MoO2Cl2 on H-terminated Ge(110), all top-layer Ge dangling bonds capped by H, molecular adsorption, coverage 0.74 nm⁻²
functional: r2SCAN+rVV10
adsorbate charge state from Bader charge analysis (net charge, electron gain negative): -0.05 e
vacuum-level change caused by the adsorbate: 0.23 eV

amorphous HfO2 with 6.7 OH per nm², reaction O-H* + TiCl4 → O-TiCl3* + HCl (first ligand exchange), 1.19 nm² cell
functional: RPBE//r2SCAN+rVV10
remark: r2SCAN+rVV10 missed its lab check on barriers; a higher saddle may lie on the way; a lower path may exist; no saddle was found; one patch of a glass that a learned potential made
E_a (from the adsorbed state): 0.10 eV

the aqueous cleavage of the Si-O bond of Si(OSiH3)F2-OSiH3 (a cluster model of SiO2) by water, 6 further explicit waters, in pure water, associative path
functional: r2SCAN-D4/SMD//B3LYP-D4
remark: this method missed its lab check
activation free energy at 25 °C (largest rise from the reactants or any earlier minimum): 39.1 kJ/mol
base-10 logarithm of the per-bond Eyring rate (s⁻¹) in neat water at 25 °C: 5.9

monoclinic ZrO2 [P2_1/c], pair made of Nb on the Zr site and Y on the Zr site (Nb_Zr–Y_Zr), q = 0
functional: r²SCAN
O QTAIM charge (single atom, 3.0 Å from the defect centre, lower-valued of 2 site types there): -1.37 e
Bader charge of one O atom 3.0 Å from the defect center (higher value of the 2 types at that distance): -1.26 e
O Bader charge (one atom, 3.3 Å from the defect center): -1.37 e
mean Bader charge on 2 O atoms at 3.8 Å from the defect centre: -1.35 e
O Bader charge (one atom, 4.0 Å from the defect center): -1.32 e
O Bader charge (one atom, 4.2 Å from the defect center): -1.36 e

reaction Ti(N(CH3)2)3(Cp)* → Ti(N(CH3)2)3* + (Cp)* on Si-terminated C54-TiSi2(111) precovered with 2.8 (Cp) per nm², A = 1.82 nm²
functional: r2SCAN+rVV10//rev-vdW-DF2
remark: the same calculation in rev-vdW-DF2 missed its lab check on clean surfaces' barriers; it binds differently on the clean surface
change in apparent activation energy relative to the clean surface, both measured from the gas phase: 2.15 eV

amorphous Ga-Zn oxide (Ga:Zn = 5:1), O atom (bonded to 3 Ga; 2.38 Å from the defect) at interstitial H (charge +1; as a hydroxyl; nearest metals Ga at 2.4 Å, Ga at 2.4 Å, Ga at 2.5 Å, Ga at 2.9 Å and Zn at 3.1 Å)
functional: LAK on r2SCAN geometries
remark: such values missed their lab check; a learned potential made the glass
electric quadrupole coupling constant C_Q of the O-17 nucleus: 6.01 MHz

interstitial hydrogen near the Al2O3/Ge(001) heterointerface, 2.2 Å into the amorphous Al2O3 from interface 2, the lower (001) face of Ge against Al2O3, bonded to 1 O at charge +1, bonded to 1 O at charge -1, Fermi level at the VBM of Ge, against H2 molecules
functional: HSE06
remark: one site in one model; the H stays a proton, with its electrons on the stack's own atoms; not checked against measurements
E^f (q = 0): 0.04 eV
E^f (q = -1): 0.25 eV

zinc-blende InP [F-43m], pair made of a P vacancy and interstitial H (V_P–H_i), charge 0, C2v symmetry, local vibrational mode: the highest of 3, an asymmetric In-H-In stretch
functional: RPBE at r2SCAN's lattice
remark: the cell may be too small; may depend on the cell's size and k-points; rough, as the stretch pulls hard on its neighbours
harm. freq.: 963 cm-1

added sulfur atom in amorphous Ti35Si22N43, in one cell, at the highest saddle of the easiest endless path, with nearby atoms Ti 2.29, Ti 2.30, Si 2.39, Ti 2.46, Si 2.59 Å away, without zero-point energy
functional: r²SCAN
remark: not checked against measurements; for H in metallic glasses such barriers are mostly above the measured ones; a learned potential made the glass
per-atom activation energy of the permeation coefficient with spin-triplet S2 gas as the reference: 0.80 eV

α-quartz SiO2 [P3221], Ge on Si's site next to N on O's site, in its lowest form at each charge
functional: HSE06
remark: the supercell may bias an open shell's anisotropy; not checked against measurements
formation energy relative to the unstrained crystal at -1.5% hydrostatic volume strain, defect charge 0: 14 meV
formation energy relative to the unstrained crystal at +1.5% hydrostatic volume strain, defect charge 0: -11 meV
formation energy at -2% (001) biaxial strain relative to the unstrained crystal, q = 0: 39 meV
formation energy at +2% (001) biaxial strain relative to the unstrained crystal, q = 0: -27 meV
change in defect formation energy at -1% strain under uniaxial stress along [100] for charge state 0, most favorable orientation: 2 meV
change in defect formation energy at +1% strain under uniaxial stress along [100] for charge state 0, most favorable orientation: -18 meV

In-Zn-O in the amorphous phase (In:Zn at. ratio 1:2), In atom (bonded to 4 O; to 5 O without the defect; 3.12 Å from the defect) at interstitial H (charge -1; as a hydroxyl; nearest metals Zn at 2.3 Å, In at 2.4 Å, Zn at 2.5 Å, Zn at 2.6 Å and In at 3.1 Å)
functional: r²SCAN
remark: not checked against measurements; a learned potential made the glass; it may ionize in a larger cell; metals trap two of the electrons, and in HSE06 such forms are almost never as stable as charge +1; includes a lasting rearrangement of the glass; without the cell's charged background, about 0.2 eV higher per unit of positive charge; with the core hole its sign may differ
initial-state indium 1s core-electron binding energy minus its mean value in the film without defects: 0.16 eV
initial-state indium 1s core-electron binding energy minus that of the same atom without the defect: 0.15 eV

the reaction Ru(Me-amd)2* → Ru(CH3NC(CH3)NCH2)(Me-amd)* + H* on Ru(10-15), Me-amd: N,N'-dimethylacetamidinate
functional: r2SCAN+rVV10//rev-vdW-DF2
remark: the same calculation in rev-vdW-DF2 missed its lab check; the barrier may be far too high, as the path may not begin at the reactant's lowest pose
forward barrier E_a,fwd, referenced to the adsorbed reactant: 0.62 eV

amorphous oxide with a metal composition of In:Ga:Zn = 3:1:1, Zn atom (bonded to 5 O; 3.99 Å from the defect) at an O vacancy holding two H (charge +2; as one H on metal and a hydroxyl; the missing O was bonded to 1 In and 2 Ga; nearest metals Ga at 1.9 Å, Ga at 2.2 Å, In at 2.8 Å, In at 3.4 Å and In at 3.5 Å)
functional: r²SCAN
remark: not checked against measurements; a learned potential made the glass; without the cell's charged background, about 0.2 eV higher per unit of positive charge; with the core hole its sign may differ
initial-state zinc 1s core-electron binding energy minus its mean value in the film without defects: -0.39 eV
initial-state zinc 1s core-electron binding energy minus that of the same atom without the defect: -0.14 eV

polar orthorhombic Hf0.5Zr0.5O2 (space group Pca2_1) with 6.25% of the cations replaced by Al and 6.25% by P, zero external stress, one Hf14Zr14Al2P2O64 SQS supercell, one domain, index 1 for the long axis and 3 for the polar axis, pointing along P relative to fluorite
functional: HSE06
remark: not checked against measurements; uncertain, as one strain is very soft
piezoelectric strain coefficient d31: -10.6 pm/V
piezoelectric strain coefficient d32: -2.0 pm/V
piezoelectric strain coefficient d15: -10.8 pm/V
piezoelectric strain coefficient d24: 6.6 pm/V

TiAlN2 [I41/amd], Cl migration by the interstitial mechanism, at rest Cl takes a site of N and pushes that atom out
functional: r2SCAN+rVV10 on rescaled r2SCAN geometries
remark: not checked against measurements; the small cell strains the interstitial, raising its energy; the small cell strains the saddle, raising its energy; a lower path may have been missed
migration barrier for 3D diffusion without ZPE correction: 4.00 eV
ZPE-corrected 3D migration barrier (ZPE from r2SCAN): 4.00 eV

HF-mediated aqueous cleavage, with H3O⁺, of the Si-Si bond of SiH2-Si on a cage edge, in a ten-atom silicon cluster model capped with H mimicking a (100) face, with 3 extra waters treated explicitly, 1 mol L⁻¹ preassembled etchant, direct pathway involving no adduct
functional: ωB97M-V/C-PCM//B3LYP-D4
remark: this method missed its lab check
activation free energy at 25 °C (largest rise from the reactants or any earlier minimum): 150.8 kJ/mol
log10 k (Eyring, per bond, k in s⁻¹, 25 °C, 1 M preassociated etchant): -13.6